Simulation summary

Formula	Case	Functional	Remark	Peak cross-section of the O K-edge absorption (1st of 3 peaks) [Mb]	Peak cross-section of the O K-edge absorption (2nd of 3 peaks) [Mb]	Peak cross-section of the O K-edge absorption (3rd of 3 peaks) [Mb]
a-In–Ga–Zn–O with cation ratio In:Ga:Zn = 3:2:1	O atom (neighbours Ga at 1.83 Å (which has 4 O), In at 2.05 Å (5 O), In at 2.14 Å (6 O)), sample 1, generated by quenching, no defect introduced, smeared by 1 eV, energy axis anchored to the peak position measured for ZnO	r²SCAN with a full core hole	not checked against measurements; a learned potential made the glass	0.83	1.30	0.44